DFT results

formula & space group & system & theory & remark & result \\
\hline
intermetallic HfTiInAl & P4mm & - & MVS & - & DOS within ~0.4 eV of E_F 0.704 states/eV per atom \\
chromium (Cr) & Im-3m & - & DFT (PBEsol) & - & DOS within ~0.4 eV of E_F 0.778 states/eV per atom \\
Sn2Hf2S7Te & Cm & - & SCAN+rVV10 & - & DOS within ~0.4 eV of E_F 0.103 states/eV per atom \\
intermetallic Hf3Zr3PtPd & R-3 & 2 + 2 superlattice & DFT (PBEsol) & - & DOS within ~0.4 eV of E_F 1.050 states/eV per atom \\
intermetallic Pt2CoNi2Al3 & R3m & - & HSE06 hybrid DFT & - & DOS within ~0.4 eV of E_F 0.261 states/eV per atom; spin polarisation near the Fermi level -6.58 %; highest spin moment of any atom 2.334 μB \\
intermetallic Ir2Pb3 & P-3m1 & - & r2SCAN meta-GGA & - & DOS within ~0.4 eV of E_F 0.467 states/eV per atom \\
NdReGe (neodymium rhenium germanide) & P4/nmm & - & TM & doubtful & DOS within ~0.4 eV of E_F 1.601 states/eV per atom \\
intermetallic Ta8CuAuGa2 & P422 & 1 + 1 superlattice & v2-sregTM & - & DOS within ~0.4 eV of E_F 0.657 states/eV per atom \\
intermetallic HfSnPb & C2/m & 2 + 2 superlattice & LAK & - & DOS within ~0.4 eV of E_F 0.375 states/eV per atom \\
intermetallic TaNi & Pmma & - & DFT-LDA & - & DOS within ~0.4 eV of E_F 0.969 states/eV per atom \\
LuScSe2 (lutetium scandium selenide) & P-3m1 & 4 + 4 superlattice & DFT (PBEsol) & doubtful: the k-mesh, or the interpolation on it, may be too coarse & DOS within ~0.4 eV of E_F 0.408 states/eV per atom \\
intermetallic VFeNiPt & P4/mmm & 1 + 1 superlattice & rSCAN & doubtful & DOS within ~0.4 eV of E_F 0.618 states/eV per atom; spin polarisation near the Fermi level -78.47 %; highest spin moment of any atom 2.739 μB \\
intermetallic YRhIn2 & Cmcm & - & DFT (PBEsol) & - & DOS within ~0.4 eV of E_F 0.547 states/eV per atom \\
VPt2Ga & P63/mmc & - & HSE03 & - & DOS within ~0.4 eV of E_F 0.473 states/eV per atom; spin polarisation near the Fermi level 9.79 %; highest spin moment of any atom 1.904 μB \\
TiCdMg2 & P4/mmm & - & DFT (PBEsol) & - & DOS within ~0.4 eV of E_F 0.903 states/eV per atom; highest Γ-point phonon frequency of the simulation cell 295.1 cm-1 \\
intermetallic YbPd2Pt & P4/mmm & - & DFT-LDA & - & DOS within ~0.4 eV of E_F 4.351 states/eV per atom \\